an isolated pair of neutral He and Xe atoms, lowest electronic state found, relative to the separate atoms by scalar-relativistic ωB97M-V (remark: the same calculation in r2SCAN missed its lab check on noble gases' repulsion below 80 eV) -> interaction energy (2.4 Å apart) 0.417 eV, interaction energy (2.6 Å apart) 0.201 eV, interaction energy (2.8 Å apart) 0.092 eV, interaction energy (3 Å apart) 0.039 eV, interaction energy (3.25 Å apart) 0.011 eV
single gas-phase pair of neutral H atoms, lowest electronic state found, relative to the separated-atom limit by scalar-relativistic CCSD(T) (remark: not checked against measurements) -> interaction energy (0.25 Å apart) 15.46 eV, interaction energy (0.3 Å apart) 8.207 eV, interaction energy (0.35 Å apart) 3.590 eV, interaction energy (0.4 Å apart) 0.563 eV, interaction energy (0.45 Å apart) -1.449 eV, interaction energy (0.5 Å apart) -2.786 eV